DFT results

At the r²SCAN level, Al3AsSb2(10-10) (space group P63mc) (3.7 Å slab) shows an IP of 5.38 eV. At the HSE06 level, the (100) surface of In3Ga2AsSb4 (space group Imm2) (6.7 Å film) shows a computed band gap of 0.54 eV. According to PBEsol, Ru incorporated on the Ir sublattice in IrCoNi2Al4 (space group R-3m) (1 out of 4) has a substitutional energy of 0.40 eV. At the HSE06 level, Ba3In4Ge2(010) (space group C2/m) (7.1 Å slab) (remark: doubtful: it includes the strain energy of another functional's geometry) shows a surface energy per unit area of 0.66 J/m2.